Formula, Symmetry, System, Functional, Result
B2 Lu1 Rh3, P6/mmm, spin polarization neglected, r2SCAN+rVV10, density 10.96 g/cm³; cohesive energy 6.54 eV/atom; states at Fermi level 0.354 per eV per atom
Cu1 F1 Ra1 S1, P4/nmm, -, r2SCAN+rVV10, calculated band gap 1.78 eV